First-principles data

formula  space group  theory  modulus of rigidity (Hill average) [GPa]  E_VRH [GPa]  C11 [GPa]  C12 [GPa]  C13 [GPa]  C33 [GPa]
hexagonal Sc6WSb2  P-62m, No. 189  DFT (PBEsol)  46.63  116.8  140.4  53.20  53.08  112.3